Q: What does DFT-r2SCAN give for Sc2WNi9 (P4/mmm)?
A: The Drude plasma frequency is 1.92 eV, the root-mean-square Fermi velocity is 2.25 ×10⁵ m/s, the λ × ρ0 is 43.6 ×10⁻¹⁶ Ω m², the smallest principal plasma frequency is 1.09 eV, the largest intraband plasma frequency is 2.22 eV and the best-axis ρλ is 31.4 ×10⁻¹⁶ Ω m².

Q: What does DFT-r2SCAN give for Sc2Zn2Ge3 (C2/m)?
A: The Drude plasma frequency is 3.00 eV, the root-mean-square Fermi velocity is 4.63 ×10⁵ m/s, the λ × ρ0 is 27.0 ×10⁻¹⁶ Ω m², the smallest principal plasma frequency is 2.30 eV, the largest intraband plasma frequency is 3.74 eV and the best-axis ρλ is 18.2 ×10⁻¹⁶ Ω m².

Task: estimate the r2SCAN+rVV10 result for ZrSiTe (zirconium silicon telluride) (P4/nmm).
Answer: Drude plasma frequency 3.42 eV, root-mean-square Fermi velocity 7.03 ×10⁵ m/s, λ × ρ0 31.2 ×10⁻¹⁶ Ω m², smallest principal plasma frequency 1.37 eV, largest intraband plasma frequency 4.07 eV and best-axis ρλ 22.6 ×10⁻¹⁶ Ω m²

Q: What does DFT-r2SCAN give for TaVWMo (F-43m)?
A: The Drude plasma frequency is 7.53 eV, the root-mean-square Fermi velocity is 6.24 ×10⁵ m/s and the λ × ρ0 is 6.23 ×10⁻¹⁶ Ω m².

Task: estimate the DFT-r2SCAN result for ScCoAl4 (Cmcm).
Answer: Drude plasma frequency 4.23 eV, root-mean-square Fermi velocity 5.49 ×10⁵ m/s, λ × ρ0 15.9 ×10⁻¹⁶ Ω m², smallest principal plasma frequency 2.69 eV, largest intraband plasma frequency 5.15 eV and best-axis ρλ 10.5 ×10⁻¹⁶ Ω m²

Q: What does DFT-r2SCAN give for La3Cu2Ga (Cmmm)?
A: The Drude plasma frequency is 3.48 eV, the root-mean-square Fermi velocity is 3.73 ×10⁵ m/s, the λ × ρ0 is 17.9 ×10⁻¹⁶ Ω m², the smallest principal plasma frequency is 3.23 eV, the largest intraband plasma frequency is 3.59 eV and the best-axis ρλ is 16.8 ×10⁻¹⁶ Ω m².

Task: estimate the r2SCAN+rVV10 result for Ag2TiV2Te6 (C2/m).
Answer: Drude plasma frequency 1.42 eV, root-mean-square Fermi velocity 2.81 ×10⁵ m/s, λ × ρ0 91.7 ×10⁻¹⁶ Ω m², smallest principal plasma frequency 0.70 eV, largest intraband plasma frequency 1.68 eV and best-axis ρλ 68.6 ×10⁻¹⁶ Ω m²

Task: estimate the DFT-r2SCAN result for Sr2Au7Bi (P-4m2).
Answer: Drude plasma frequency 4.16 eV, root-mean-square Fermi velocity 7.11 ×10⁵ m/s, λ × ρ0 21.3 ×10⁻¹⁶ Ω m², smallest principal plasma frequency 3.17 eV, largest intraband plasma frequency 4.57 eV and best-axis ρλ 18.2 ×10⁻¹⁶ Ω m²

Q: What does DFT-r2SCAN give for La2Al3 (Fdd2)?
A: The Drude plasma frequency is 2.11 eV, the root-mean-square Fermi velocity is 2.21 ×10⁵ m/s, the λ × ρ0 is 27.2 ×10⁻¹⁶ Ω m², the smallest principal plasma frequency is 1.61 eV, the largest intraband plasma frequency is 2.51 eV and the best-axis ρλ is 19.3 ×10⁻¹⁶ Ω m².

Q: What does DFT-r2SCAN give for W2Ru6B (Fm-3m)?
A: The Drude plasma frequency is 5.16 eV, the root-mean-square Fermi velocity is 5.98 ×10⁵ m/s and the λ × ρ0 is 11.8 ×10⁻¹⁶ Ω m².

Task: estimate the DFT-r2SCAN result for Zr6MnAs2 (P-62m).
Answer: Drude plasma frequency 2.05 eV, root-mean-square Fermi velocity 2.32 ×10⁵ m/s, λ × ρ0 29.3 ×10⁻¹⁶ Ω m², smallest principal plasma frequency 1.57 eV, largest intraband plasma frequency 2.77 eV and best-axis ρλ 16.7 ×10⁻¹⁶ Ω m²

Q: What does DFT-r2SCAN give for Ca4AlGe3 (Pmm2)?
A: The Drude plasma frequency is 2.43 eV, the root-mean-square Fermi velocity is 4.96 ×10⁵ m/s, the λ × ρ0 is 43.8 ×10⁻¹⁶ Ω m², the smallest principal plasma frequency is 0.84 eV, the largest intraband plasma frequency is 3.47 eV and the best-axis ρλ is 22.4 ×10⁻¹⁶ Ω m².

Task: estimate the DFT-r2SCAN result for Er-123 (Ba2ErCu3O7).
Answer: Drude plasma frequency 2.19 eV, root-mean-square Fermi velocity 3.55 ×10⁵ m/s, λ × ρ0 38.6 ×10⁻¹⁶ Ω m², smallest principal plasma frequency 0.64 eV, largest intraband plasma frequency 3.26 eV and best-axis ρλ 18.7 ×10⁻¹⁶ Ω m²

Task: estimate the DFT-r2SCAN result for Ba3Pb2PaO9 (P-3m1).
Answer: Drude plasma frequency 1.75 eV, root-mean-square Fermi velocity 3.84 ×10⁵ m/s, λ × ρ0 64.7 ×10⁻¹⁶ Ω m², smallest principal plasma frequency 0.70 eV, largest intraband plasma frequency 2.09 eV and best-axis ρλ 46.4 ×10⁻¹⁶ Ω m²

Task: estimate the DFT-r2SCAN result for La9Mg3Co2 (P-3m1).
Answer: Drude plasma frequency 2.73 eV, root-mean-square Fermi velocity 2.54 ×10⁵ m/s, λ × ρ0 18.5 ×10⁻¹⁶ Ω m², smallest principal plasma frequency 2.69 eV, largest intraband plasma frequency 2.83 eV and best-axis ρλ 16.8 ×10⁻¹⁶ Ω m²

Task: estimate the DFT-r2SCAN result for Ba2CrN3 (Cmcm).
Answer: Drude plasma frequency 1.45 eV, root-mean-square Fermi velocity 2.17 ×10⁵ m/s, λ × ρ0 56.9 ×10⁻¹⁶ Ω m², smallest principal plasma frequency 1.09 eV, largest intraband plasma frequency 1.75 eV and best-axis ρλ 46.9 ×10⁻¹⁶ Ω m²

Q: What does DFT-r2SCAN give for HfTiTaNb (P4mm)?
A: The Drude plasma frequency is 4.58 eV, the root-mean-square Fermi velocity is 3.73 ×10⁵ m/s, the λ × ρ0 is 9.13 ×10⁻¹⁶ Ω m², the smallest principal plasma frequency is 3.81 eV, the largest intraband plasma frequency is 4.92 eV and the best-axis ρλ is 7.81 ×10⁻¹⁶ Ω m².

Task: estimate the DFT-r2SCAN result for Sc6Zn5Ga (Cmmm).
Answer: Drude plasma frequency 3.67 eV, root-mean-square Fermi velocity 3.57 ×10⁵ m/s, λ × ρ0 14.5 ×10⁻¹⁶ Ω m², smallest principal plasma frequency 3.51 eV, largest intraband plasma frequency 3.77 eV and best-axis ρλ 13.6 ×10⁻¹⁶ Ω m²

Q: What does DFT-r2SCAN give for Cu5Si (P4/mmm)?
A: The Drude plasma frequency is 7.21 eV, the root-mean-square Fermi velocity is 9.29 ×10⁵ m/s, the λ × ρ0 is 9.13 ×10⁻¹⁶ Ω m², the smallest principal plasma frequency is 6.35 eV, the largest intraband plasma frequency is 7.61 eV and the best-axis ρλ is 8.16 ×10⁻¹⁶ Ω m².

Task: estimate the DFT-r2SCAN result for RuIr6Ga (P4/mmm).
Answer: Drude plasma frequency 5.40 eV, root-mean-square Fermi velocity 5.39 ×10⁵ m/s, λ × ρ0 9.70 ×10⁻¹⁶ Ω m², smallest principal plasma frequency 3.94 eV, largest intraband plasma frequency 5.99 eV and best-axis ρλ 8.02 ×10⁻¹⁶ Ω m²

Q: What does DFT-r2SCAN give for ScZrNiRu (Pmmm)?
A: The Drude plasma frequency is 5.23 eV, the root-mean-square Fermi velocity is 5.19 ×10⁵ m/s, the λ × ρ0 is 9.85 ×10⁻¹⁶ Ω m², the smallest principal plasma frequency is 5.09 eV, the largest intraband plasma frequency is 5.32 eV and the best-axis ρλ is 8.88 ×10⁻¹⁶ Ω m².

Task: estimate the DFT-r2SCAN result for Sc2SnS (R-3m).
Answer: Drude plasma frequency 3.74 eV, root-mean-square Fermi velocity 4.27 ×10⁵ m/s, λ × ρ0 16.7 ×10⁻¹⁶ Ω m², smallest principal plasma frequency 2.63 eV, largest intraband plasma frequency 4.18 eV and best-axis ρλ 13.9 ×10⁻¹⁶ Ω m²

Q: What does DFT-r2SCAN give for Y3Pd4Al7 (C2/m)?
A: The Drude plasma frequency is 3.51 eV, the root-mean-square Fermi velocity is 4.31 ×10⁵ m/s, the λ × ρ0 is 18.7 ×10⁻¹⁶ Ω m², the smallest principal plasma frequency is 2.28 eV, the largest intraband plasma frequency is 4.73 eV and the best-axis ρλ is 10.8 ×10⁻¹⁶ Ω m².

Q: What does DFT-r2SCAN give for VPd4Pt3 (Immm)?
A: The Drude plasma frequency is 3.84 eV, the root-mean-square Fermi velocity is 2.92 ×10⁵ m/s, the λ × ρ0 is 11.1 ×10⁻¹⁶ Ω m², the smallest principal plasma frequency is 2.89 eV, the largest intraband plasma frequency is 4.30 eV and the best-axis ρλ is 9.14 ×10⁻¹⁶ Ω m².